{"compound": "tetragonal Ni₄Rh₃ (001)", "space_group": "I4/mmm, No. 139", "system": "12.2 Å slab", "method": "LDA", "D(E) averaged from about 0.2 eV below to about 0.2 eV above EF [states/eV per atom]": 2.047, "electron spin polarization in an energy window around EF [%]": -20.87, "largest single-site spin moment (m_max) [μB]": 0.623}
{"compound": "orthorhombic Pd₃Sb₂ (010)", "space_group": "Ibam, No. 72", "system": "5.4 Å slab", "method": "r2SCAN+rVV10", "remark": "doubtful", "D(E) averaged from about 0.2 eV below to about 0.2 eV above EF [states/eV per atom]": 0.682}
{"compound": "trigonal Nb₂Se₃", "space_group": "P3m1, No. 156", "method": "optB88-vdW", "D(E) averaged from about 0.2 eV below to about 0.2 eV above EF [states/eV per atom]": 0.498}
{"compound": "CoPdTiZr", "system": "(110) surface slab, thickness t ≈ 8 Å (ordered-cell indices), Ir substitution at the outermost Co sites", "method": "optB88-vdW", "D(E) averaged from about 0.2 eV below to about 0.2 eV above EF [states/eV per atom]": 0.844}
{"compound": "tetragonal Cu₃Pd", "space_group": "I4/mmm, No. 139", "method": "TM", "D(E) averaged from about 0.2 eV below to about 0.2 eV above EF [states/eV per atom]": 0.335, "average electron speed at the Fermi level [10⁵ m/s]": 7.810}
{"compound": "Ag₂In₅Sr", "system": "(010) surface slab, thickness t ≈ 12 Å (ordered-cell indices), Pb substitution at the outermost In sites", "method": "PBEsol", "D(E) averaged from about 0.2 eV below to about 0.2 eV above EF [states/eV per atom]": 0.445}
{"compound": "tetragonal CuEuGa₃", "space_group": "I4mm, No. 107", "method": "HISS", "remark": "not the ground state", "D(E) averaged from about 0.2 eV below to about 0.2 eV above EF [states/eV per atom]": 0.284, "electron spin polarization in an energy window around EF [%]": 2.72, "largest single-site spin moment (m_max) [μB]": 6.942}
{"compound": "Pd2B", "space_group": "Pnnm", "system": "(001) surface, 4.7 Å film", "method": "r²SCAN", "D(E) averaged from about 0.2 eV below to about 0.2 eV above EF [states/eV per atom]": 0.441}
{"compound": "TiV2Mn", "space_group": "Immm", "system": "(100) surface, 7.3 Å film", "method": "PBEsol", "D(E) averaged from about 0.2 eV below to about 0.2 eV above EF [states/eV per atom]": 0.980, "electron spin polarization in an energy window around EF [%]": 13.09, "largest single-site spin moment (m_max) [μB]": 3.122}
{"compound": "SrHg2In2", "space_group": "I4/mmm", "system": "(100) surface, 9.1 Å film", "method": "r²SCAN", "remark": "doubtful", "D(E) averaged from about 0.2 eV below to about 0.2 eV above EF [states/eV per atom]": 0.507}
{"compound": "tetragonal AuCa₄Pt (101)", "space_group": "P4/mmm, No. 123", "system": "12.1 Å slab", "method": "r²SCAN", "D(E) averaged from about 0.2 eV below to about 0.2 eV above EF [states/eV per atom]": 0.332}
{"compound": "AuMoV₂", "system": "(100) surface slab, ≈9-Å-thick layer, indices in the ordered crystal's lattice basis", "method": "PBEsol", "remark": "doubtful: the cells may be in different spin or electronic states, so their differences needn't come from the stated change", "D(E) averaged from about 0.2 eV below to about 0.2 eV above EF [states/eV per atom]": 1.009}
{"compound": "AuInSb", "space_group": "P3m1", "system": "(11-20) surface, 12.2 Å film", "method": "PBEsol", "D(E) averaged from about 0.2 eV below to about 0.2 eV above EF [states/eV per atom]": 0.462}
{"compound": "tetragonal Ag₄Pd₅Zn (110)", "space_group": "P4/mmm, No. 123", "system": "8.0 Å slab", "method": "HSE06", "remark": "doubtful", "D(E) averaged from about 0.2 eV below to about 0.2 eV above EF [states/eV per atom]": 0.269}
{"compound": "tetragonal AlCNb", "space_group": "P4/nmm, No. 129", "method": "BLYP", "D(E) averaged from about 0.2 eV below to about 0.2 eV above EF [states/eV per atom]": 0.475}
{"compound": "tetragonal Te₄Ti₅ (110)", "space_group": "I4/m, No. 87", "system": "7.1 Å slab", "method": "HSE06", "D(E) averaged from about 0.2 eV below to about 0.2 eV above EF [states/eV per atom]": 0.449}
{"compound": "rhombohedral Ba₂Ga₂SrZn₂ (112̄0)", "space_group": "R3̄m, No. 166", "system": "9.0 Å slab", "method": "PBEsol", "D(E) averaged from about 0.2 eV below to about 0.2 eV above EF [states/eV per atom]": 0.862}
{"compound": "MgHfZrAg", "system": "(110) film, about 9 Å thick, with Zn for the outermost Ag", "method": "PBEsol", "D(E) averaged from about 0.2 eV below to about 0.2 eV above EF [states/eV per atom]": 0.826}
{"compound": "hexagonal MgYZn (101̄0)", "space_group": "P6̄2m, No. 189", "system": "12.9 Å slab", "method": "vdW-DF-cx", "D(E) averaged from about 0.2 eV below to about 0.2 eV above EF [states/eV per atom]": 0.956}
{"compound": "trigonal Cu₃Ga₂Pd₄ (101̄0)", "space_group": "P3̄m1, No. 164", "system": "10.9 Å slab", "method": "HSE06", "D(E) averaged from about 0.2 eV below to about 0.2 eV above EF [states/eV per atom]": 0.245}
{"compound": "cubic AsRhSr (001)", "space_group": "P2₁3, No. 198", "system": "9.7 Å slab", "method": "LDA", "D(E) averaged from about 0.2 eV below to about 0.2 eV above EF [states/eV per atom]": 0.534}
{"compound": "Pt6Ni5P", "space_group": "Immm", "system": "(001) surface, 11.5 Å film", "method": "PBEsol", "D(E) averaged from about 0.2 eV below to about 0.2 eV above EF [states/eV per atom]": 1.332, "electron spin polarization in an energy window around EF [%]": -39.22, "largest single-site spin moment (m_max) [μB]": 0.763}
{"compound": "tetragonal Al₄Ge₂La₂Ni (101)", "space_group": "I4/mmm, No. 139", "system": "16.6 Å slab", "method": "vdW-DF3-opt1", "D(E) averaged from about 0.2 eV below to about 0.2 eV above EF [states/eV per atom]": 0.464}
{"compound": "orthorhombic CaRhSn₂ (001)", "space_group": "Cmcm, No. 63", "system": "11.2 Å slab", "method": "HSE06", "D(E) averaged from about 0.2 eV below to about 0.2 eV above EF [states/eV per atom]": 0.371}